According to DFT-r2SCAN, a-Te77Se18Si5 has a zero-frequency dielectric constant of 28.446.

According to DFT-r2SCAN, Al2AuBaSi (I4mm) has a magnitude of the Au quadrupole coupling constant of 56.7 MHz and a max. NQR freq. (Au) of 28.4 MHz.